According to binary-encounter-Bethe (BEB) theory on Hartree-Fock orbitals with an ωB97M-V threshold, gaseous XeF3 (name: xenon trifluoride) (remark: this method missed its lab check; its ionization threshold is unsure) has a maximum total EI cross section of 6.78 Å².
At the rev-vdW-DF2 level, adsorbed SiH3SiH2 on Mo(321) with preadsorbed Br at 6.3 atoms/nm² (surface cell area 1.11 nm²) (remark: the layer rearranges into a higher form than its reference, and a lower one may exist) shows a minimum bond length from adsorbed-species silicon to surface molybdenum of 2.45 angstrom, a minimum bond length from adsorbed-species hydrogen to surface molybdenum of 1.84 angstrom, a d_max(Si-H) within the adsorbate of 1.69 angstrom and a r(Si–Si) within the adsorbate of 2.63 angstrom.